r2SCAN+rVV10 predicts that Ca3CoO in Pm-3m has an electronic DOS in a window of about ±0.2 eV centered on the Fermi energy of 0.482 states/eV per atom, a spin polarisation near the Fermi level of -0.49 % and a maximum spin magnetic moment on a single atom of 1.757 Bohr magnetons.